formula  symmetry  system  theory  result
Rb2Ca2SbBi  P4mm  +1.5% uniaxial strain along [100]  r2SCAN+D4  energy relative to the unstrained cell 0.967 meV/atom; uniaxial stress, positive in tension 0.497 GPa
Cs2AgAuTe2 (cesium silver gold telluride)  #187  uniaxial strain ε = -0.5% along [0001]  r²SCAN  energy relative to the unstrained cell 0.092 meV/atom; uniaxial stress, positive in tension -0.158 GPa
GaAl2N3 (gallium aluminum nitride)  #119  -3% biaxial strain parallel to (001)  PET-OMat-S+D3(BJ) (machine-learned potential)  energy relative to the unstrained cell 18.36 meV/atom; mean in-plane stress, positive in tension -9.434 GPa
In2AlP2As  #156  under biaxial strain of -4.5% in the (0001) plane, other dimensions fixed  GGA-PBEsol  energy relative to the unstrained cell 57.45 meV/atom; mean in-plane stress, positive in tension -9.119 GPa
Ba3Hf2O7 (barium hafnium oxide)  #139  under biaxial strain of +1.5% in the (100) plane, other dimensions fixed  GGA-PBEsol  energy relative to the unstrained cell 6.812 meV/atom; mean in-plane stress, positive in tension 4.471 GPa
AlN (aluminum nitride)  #225  -3% biaxial strain parallel to (110)  LDA  energy relative to the unstrained cell 35.49 meV/atom; mean in-plane stress, positive in tension -24.18 GPa
Ti4ZrN4  I4/m  -4.5% biaxial strain in the (001) plane, other dimensions held  GFN1-xTB (tight binding)  energy relative to the unstrained cell 68.60 meV/atom; mean in-plane stress, positive in tension -27.06 GPa
CaMg2N2  P-3m1  -2.25% uniaxial strain along [0001]  BLYP  energy relative to the unstrained cell 3.413 meV/atom; uniaxial stress, positive in tension -3.500 GPa